{"formula": "IrPd3Al4", "sg": "R3", "case": "Ag-on-Ir substitution (AgIr), site fraction 1/4", "xc": "GGA-PBEsol", "density of states within about 0.4 eV of the Fermi level [states/eV per atom]": 0.337}
{"formula": "(100)-oriented LaS2 surface", "sg": "Pnma", "case": "8.0 Å thick film", "xc": "HISS", "electron affinity [eV]": 3.8}
{"formula": "Sr2Pt6BP", "sg": "R-3m", "case": "neutral Sr monovacancy (VSr), 30-atom supercell", "xc": "OFR2", "density of states within about 0.4 eV of the Fermi level [states/eV per atom]": 0.344}
{"formula": "Rh4CuAl5", "sg": "P4/mmm", "case": "Ru-on-Rh substitution (RuRh) (site 2 of 2), site fraction 1/16", "xc": "r²SCAN", "lattice constant a [Å]": 2.966, "lattice constant c [Å]": 14.95, "mean distance from the doped site to its 8 nearest neighbours [Å]": 2.553, "change in volume per atom [%]": -0.060}
{"formula": "(101)-oriented TaNbC2 surface", "sg": "I41/amd", "case": "11.9 Å thick film", "xc": "r²SCAN", "surface energy [J/m2]": 2.3}
{"formula": "Mn2SnS6", "sg": "C2/m", "case": "neutral S monovacancy (VS) (next to 1 Mn and 2 Sn), 27-atom supercell, referenced to the pure elements", "xc": "BEEF-vdW", "remark": "doubtful: it includes the strain energy of another functional's geometry", "defect formation energy [eV]": 1.1}
{"formula": "Ni2B", "sg": "I4/mcm", "case": "Mn-on-Ni substitution (MnNi), site fraction 1/16", "xc": "r²SCAN", "substitution energy [eV]": 0.0}
{"formula": "K2Cd3SnP4", "sg": "Cm", "case": "(010) surface, 4.3 Å film", "xc": "HISS", "electron affinity [eV]": 2.1}
{"formula": "(010)-oriented AcCN2F surface", "sg": "P21/m", "case": "6.2 Å thick film", "xc": "GGA-PBEsol", "calculated band gap [eV]": 3.4}
{"formula": "(010)-oriented AgBi2Se3Cl surface", "sg": "P21/m", "case": "6.1 Å thick film", "xc": "MS1", "remark": "doubtful: it includes the strain energy of another functional's geometry", "surface energy [J/m2]": 0.4}
{"formula": "TaPt3S4Se4", "sg": "P3m1", "case": "neutral Pt monovacancy (VPt) (site 1 of 3), 36-atom supercell", "xc": "rVV10", "density of states within about 0.4 eV of the Fermi level [states/eV per atom]": 0.480}
{"formula": "LiBaAlF6", "sg": "P312", "case": "(11-20) surface, 10.3 Å film", "xc": "HSE", "calculated band gap [eV]": 8.0}
{"formula": "MnAl", "case": "(100) thin film, thickness ≈ 8 Å, indices referred to the ordered cell, Sn substituted for the outermost Al", "xc": "optB86b-vdW+SOC", "density of states within about 0.2 eV of the Fermi level [states/eV per atom]": 0.686, "largest spin moment on one atom [μB]": 2.489, "largest orbital moment on one atom, in size [μB]": 0.034}
{"formula": "Cu4Ge", "sg": "I4/m", "xc": "HSE", "calculated band gap [eV]": 0.0}
{"formula": "Y2Pt5Si2", "sg": "P4/mmm", "case": "neutral Pt monovacancy (VPt) (next to 2 Si), 36-atom supercell, referenced to the pure elements", "xc": "HSE", "remark": "doubtful: it includes the strain energy of another functional's geometry", "defect formation energy [eV]": 2.1}
{"formula": "(010)-oriented ZrTiSiGe surface", "sg": "Pm", "case": "12.9 Å thick film", "xc": "r²SCAN", "density of states within about 0.2 eV of the Fermi level [states/eV per atom]": 0.439}
{"formula": "(010)-oriented CdZnS2 surface", "sg": "Cm", "case": "3.9 Å thick film", "xc": "PET-MAD-S 1.6 (machine-learned potential)", "surface energy [J/m2]": 0.4}
{"formula": "InAlPAs", "sg": "P2221", "xc": "PET-OMAD-S (machine-learned potential)", "shear modulus (Hill average) [GPa]": 31.30, "Young's modulus (Hill average) [GPa]": 81.15, "Poisson's ratio (Hill average)": 0.296, "Vickers hardness (empirical estimate) [GPa]": 4.727, "longitudinal speed of sound in a polycrystal [km/s]": 5.027, "transverse speed of sound in a polycrystal [km/s]": 2.705}
{"formula": "Zr3TiVN5", "sg": "Imm2", "xc": "MACE-MPA-0 (machine-learned potential)", "remark": "not the ground state", "bulk modulus [GPa]": 237}
{"formula": "Sc5Fe", "sg": "C2/m", "xc": "optPBE-vdW", "density of states within about 0.2 eV of the Fermi level [states/eV per atom]": 1.263}
{"formula": "orthorhombic Cu2GeSe3", "case": "Te-on-Se substitution (TeSe) (next to 2 Cu and 2 Ge), site fraction 1/15", "xc": "r2SCAN+SOC", "remark": "doubtful: it includes the strain energy of another functional's geometry", "substitution energy [eV]": 0.4}
{"formula": "Pd4AuZn5", "sg": "P4/mmm", "xc": "r²SCAN", "volume [Å³/atom]": 14}
{"formula": "Ti4InN2S", "sg": "P-6m2", "case": "neutral Ti monovacancy (VTi) (site 2 of 2), 32-atom supercell, referenced to the pure elements", "xc": "GGA-PBEsol", "defect formation energy [eV]": 3.1}
{"formula": "YFeF6", "sg": "C2/m", "case": "(100) surface, 10.5 Å film", "xc": "HSE", "calculated band gap [eV]": 4.1}